Calculated properties

We ran HSE06@PBE on a two-dimensional crystal of magnesium tin bromide Mg2SnBr6 (-1.5% biaxial strain in its plane) and found that its electron affinity is 3.19 eV.
We ran PBEsol on orthorhombic intermetallic CoCu2Al3 (space group Fmm2) and found that its lattice constant a is 4.683 Å, its lattice constant b is 8.899 Å, its lattice constant c is 7.685 Å, its density is 5.536 g/cm³ and its mean distance to the nearest neighbour is 2.426 Å.